With hybrid DFT (HSE06), we obtain for a Si atom (bonded to 4 O at 1.61 to 1.62 Å; 4.9 Å into the amorphous SiO2 from the interface) in a stack of model 2 of the SiO2/Si(111) interface (remark: one small model of the interface) an intrinsic-atomic-orbital (IAO) charge of Si (ground state) of 1.85 e.
With hybrid DFT (HSE06), we obtain for a Si atom (bonded to 4 O at 1.59 to 1.62 Å; 4.3 Å into the amorphous SiO2 from the interface at the Si face (0001) of 4H-SiC) in a stack of SiO2/4H-SiC (polar faces, model 3) (remark: one small model of the interface) an intrinsic-atomic-orbital (IAO) charge of Si (ground state) of 1.84 e.